Simulation summary

DFT-LDA predicts that Zr2GeSiO8 (I-4, #82) (uniaxial ε_[100] = -3%, ε_⊥ = 0) has a mean distance to the nearest neighbour of 1.763 Å, a shortest distance from Zr to its first shell of neighbours of 2.067 Å and a longest distance from Zr to its first shell of neighbours of 2.281 Å.
CHGNet 0.3.0 (machine-learned potential) gives ordered W0.375Mo0.625N (P-3m1, #164) (pressurized to 12 GPa) a volume of 10.0 Å³ per atom.
PBE+D3(BJ) predicts that ordered MoS0.25Se1.75 (Cm, #8) (uniaxial ε_[010] = +1.6%, ε_⊥ = 0) has a hole mass (harmonic mean over directions) of 0.865 m_e, an energy relative to the unstrained cell of 2.645 meV/atom and a uniaxial stress, positive in tension of 2.852 GPa.
PET-OMat-S (machine-learned potential) gives Ga3AlO6 (R3) (+1.5% uniaxial strain along [0001]) a volume of 9.8 Å³ per atom.
PBEsol+D3(BJ) gives enargite (Cu3AsS4) ((001)-plane biaxial strain: -1.6%) an energy relative to the unstrained cell of 4.603 meV/atom and a mean in-plane stress, positive in tension of -2.701 GPa.
DFT (PBEsol) gives InNiPdSn (P3m1) a density of 8.457 g/cm³, a mean distance to the nearest neighbour of 2.565 Å, a lattice constant a of 3.746 Å, a lattice constant c of 6.442 Å and a mean distance from the In site to its 12 nearest neighbours of 3.220 Å.
r2SCAN meta-GGA predicts that Pt3PdSi4 (Pm, #6) has a density of states within about 0.2 eV of the Fermi level of 0.217 states/eV per atom.
rev-vdW-DF2 gives α-MoO3 (+3.6% shear deformation between [010] and [100]) a hole mass (harmonic mean over directions) of 1.656 m_e, an energy relative to the unstrained cell of 2.016 meV/atom and a shear stress of 1.390 GPa.
Measurements on unstrained Na2CoGeO4 (phase not stated) find an ordered moment of 3 μB (for Co, 1.2 K). DFT (PBEsol) gives Na2CoGeO4 (Pmn2_1, #31) ((100)-plane biaxial strain: -2%) a largest spin moment on one atom of 2.484 μB, an energy relative to the unstrained cell of 5.256 meV/atom and a mean in-plane stress, positive in tension of -2.984 GPa.
DFT (PBE) predicts that In2AlAs2Sb (Imm2) has a volume of 29.8 Å³ per atom.
PET-MAD-S 1.6+D3(BJ) (machine-learned potential) gives Y2Sc3N5 (C2/m, #12) ((100)-plane biaxial strain: +2%) a volume of 13.0 Å³ per atom.
HSE06@PBE gives Cd3Be3S5Se (P3m1, #156) (+1% axial strain in the [0001] direction) a computed smallest direct gap of 2.495 eV.
r2SCAN meta-GGA gives PtNi3Cu2Al4 (P3m1) a density of states within about 0.2 eV of the Fermi level of 0.495 states/eV per atom.
GW (G0W0 from PBE) gives NaNO3 (R3m) a computed smallest direct gap of 6.457 eV.
DFT (PBE) predicts that Li2TeO3 (Cc) (-0.5% biaxial strain in the (100) plane) has an electron effective mass of 1.05 electron masses.
DFT (PBE) predicts that cubic perovskite PbMoO3 (Pm-3m, #221) (remark: doubtful: it includes the strain energy of another functional's geometry) has a formation energy of -1.51 eV per atom.